clean In0.5Ga0.5As(110), surface As atom (bonded to 2 Ga and In, and to Si of the adsorbate; 0.5 Å below the adsorbate-free surface's top heavy atom) beside reacted SiH2Cl2 (split into ClH2Si (on As) and Cl (on Ga)), surface coverage 0.69 nm⁻² by r2SCAN ΔSCF on r2SCAN+rVV10 geometries (remark: its lab check passed, but had no case like this; the alloy is an ordered stand-in; other products may be lower) → binding energy offset of the arsenic 3d5/2 photoemission peak from the substrate's own peak 0.53 eV, initial-state contribution to the As 3d5/2 core-level shift relative to the substrate peak 0.28 eV, ΔBE_final(As 3d5/2) vs. substrate peak 0.25 eV
clean GaAs(110), surface As atom (bonded to 3 Ga, and to B of the adsorbate; 0.2 Å below the adsorbate-free surface's top heavy atom) beside intact adsorbed BF3, surface coverage 0.74 nm⁻² by r2SCAN ΔSCF on r2SCAN+rVV10 geometries (remark: its lab check passed, but had no case like this) → binding energy offset of the arsenic 3d5/2 photoemission peak from the substrate's own peak 0.13 eV, initial-state contribution to the As 3d5/2 core-level shift relative to the substrate peak -0.07 eV, ΔBE_final(As 3d5/2) vs. substrate peak 0.20 eV